Calculated properties

Ca6Sn13Te20 in P4/mmm, #123 by r²SCAN+rVV10 → enthalpy of formation -0.75 eV atom⁻¹
B2 RhIn(211) surface by r²SCAN+rVV10 → E_surf 1.68 J m-2
SrIr4Ga3Bi in P4/nmm by DFT (r2SCAN) → bulk elastic modulus 91 GPa
Co4(TeO6)(TeO3)2 in P-1 by r²SCAN+U+rVV10 → magnetization M 0.00 μB per atom
Li13InNb14O28 in P3, #143 by DFT (r2SCAN) → enthalpy of formation -2.44 eV atom⁻¹
CaTe2O5 in Pbcn, (101) surface by DFT (r2SCAN) → E_surf 0.43 J m-2
ordered Ga0.5Al1.5O3(0001) surface in R-3, #148 by DFT (r2SCAN) (remark: with the H2O split) → ΔE_ads(H2O) at a metal/metalloid cation site -1.60 eV, E_ads(H2O) − E_ads(NH3) on a metal or metalloid ion 0.08 eV
HeTi12Ge4 in P-1, no spin by DFT (r2SCAN) → mean atomic volume 16.0 Å3/atom